Within PBEsol ΔSCF on r2SCAN+rVV10 geometries, a Ti atom (in C11H18OTi; bonded to O and 5 C, and to 2 O of the surface) of the adsorbed product of the step O-H* + O-Ti(C5Me5)(OMe)2* → (O)2Ti(C5Me5)(OMe)* + MeOH (earlier: Ti(C5Me5)(OMe)3 binds at O-H and loses OMe as MeOH) on hydroxyl-covered anatase TiO2(001) with a terminal OH density of 4.7 × 10¹⁴ cm⁻² (coverage 0.78 per nm²) (remark: its lab check passed, but had no case like this; the real surface's full reconstruction is left out; its calibration, in a metal, may not carry over; the product may have lower forms; less sure for a transition metal in a compound) is found to have a Ti 2p3/2 core ionization energy (relative to the vacuum level of the surface with no adsorbate, calibrated using one experimental peak) of 461.96 eV.
A Ti atom (bonded to 4 Cl, and to 2 N of the surface) of intact adsorbed TiCl4 on AlN(10-10), with one NH2 on each top Al and one H on each top N (coverage 1.08 per nm²) was studied in HSE06 ΔSCF on r2SCAN+rVV10 geometries (remark: its lab check passed, but had no case like this; its calibration, in a metal, may not carry over; less sure, as electrons probably drifted into a level that the hole pulls down; less sure for a transition metal in a compound), where its Ti 2p3/2 core ionization energy (relative to the vacuum level of the surface with no adsorbate, calibrated using one experimental peak) equals 461.65 eV.
Within PBEsol ΔSCF on r2SCAN+rVV10 geometries, a surface Ti atom (bonded to 3 N, and to F of the adsorbate; 0.7 Å above the adsorbate-free surface's top heavy atom) beside adsorbed atomic F on fully NH-covered TiN(111), with NH on the N sites that continue the bulk lattice (coverage 1.08 per nm²) (remark: its lab check passed, but had no case like this; an idealized termination; its calibration, in a metal, may not carry over; a bond of the surface opens) is found to have a Ti 2p3/2 core-level binding energy (CLBE, Fermi-level reference, aligned to one measured peak) of 455.69 eV.
A surface Ti atom (bonded to 8 Si, and to O and C of the adsorbate; level with the adsorbate-free surface's top heavy atom) beside intact adsorbed Mo(CO)6 on bare TiSi2 (001) substrate (C54 phase) (coverage 0.64 per nm²) was studied in PBEsol ΔSCF on r2SCAN+rVV10 geometries (remark: its lab check passed, but had no case like this; the thin slab distorts; the surface is metastable, as it has a lower form; its calibration, in a metal, may not carry over; at best metastable, as a reacted form is lower), where its Ti 2p3/2 core-level binding energy (CLBE, Fermi-level reference, aligned to one measured peak) equals 453.88 eV.